DFT results

Task: estimate the r2SCAN result for Si substituting for Sc at the Σ3 (112)[1-10] symmetric tilt grain boundary in L12 Al3Sc (0.61 solute atoms per nm²) (remark: not checked against measurements).
Answer: segregation energy at the most favourable site relative to the corresponding bulk Al$_3$Sc site, negative if bound -2.17 eV